Computed values

Formula; Space group; experimental value; Theory; Result
S in Al48N48; -; -; VASP (PBEsol, Makov-Payne); "depth of the transition level between the +1 and −1 charge states -0.166 eV; E_opt 0.576 eV"
Rb2Pt3Tl4Pb; P6/mmm; -; r²SCAN; "D_calc 7.57 g cm⁻³; energy above the convex hull of competing phases 53 meV/atom; energy of cohesion 3.16 eV atom⁻¹; DOS at E_F 0.54 per eV per atom"
rhombohedral Cs2S; R-3m, #166; Cs2S (Pnma): density = 4.19 g/cm³ (direct density measurement); rev-vdW-DF2; "D_calc 3.92 g cm⁻³; energy above the convex hull of competing phases 58 meV/atom"
Sc–vacancy complex in HfO2 with the vacancy on an adjacent fourfold site at Δμ(O) = −4.1 eV; -; -; VASP (PBEsol, Makov-Payne); "relaxation energy for the first trapped electron 1.07 eV; optical detrapping energy of the first captured electron 2.54 eV"